When monoclinic GaAl$_{6}$NAs$_{6}$ in Cm, monoclinic (-2.4% uniaxial deformation along [100]) is calculated with r2SCAN, the E$_{strained}$ − E$_{unstrained}$ is 3.043 meV/atom and the uniaxial stress σ (positive in tension) is -1.908 GPa. We ran r2SCAN on monoclinic Sr$_{6}$LiMgIn$_{4}$ in C2/m, monoclinic (-1% uniaxial deformation along [100]) and found that its longest In–neighbour distance in the first coordination sphere is 3.576 Å. We ran r2SCAN on cubic LiLuNiSi in F-43m, cubic (in the LiScNiSi lattice) and found that its G$_{VRH}$ is 86.10 GPa, its E$_{VRH}$ is 217.0 GPa, its c$_{11}$ is 255.9 GPa, its c$_{12}$ is 98.46 GPa and its c$_{44}$ is 91.40 GPa. We ran PET-OMat-S (machine-learned potential) on tetragonal In$_{6}$AlN$_{7}$ in I4/mmm, tetragonal and found that its lowest optical-branch frequency at the BZ center (negative for an imaginary mode) is -281.1 cm⁻¹.